DFT results

clean Cu(111), H2 adsorbed, 0.88 nm² cell, gas at 10 Pa
functional: transition-state theory on optB88-vdW//r2SCAN+rVV10
remark: not checked against measurements
log10 of the equilibrium fractional coverage by the intact molecule at 250 °C, ignoring reactions: -6.5

gaseous P(vinyl)2, name: divinylphosphorus
functional: binary-encounter-Bethe (BEB) theory on Hartree-Fock orbitals with an ωB97M-V threshold
remark: not checked against measurements
⟨σ_ion v⟩ for Maxwellian electrons at kT_e = 2 eV: 6.6e-16 m³/s
⟨σ_ion v⟩ for Maxwellian electrons at kT_e = 3 eV: 4e-15 m³/s
⟨σ_ion v⟩ for Maxwellian electrons at kT_e = 5 eV: 2.1e-14 m³/s
⟨σ_ion v⟩ for Maxwellian electrons at kT_e = 10 eV: 9.9e-14 m³/s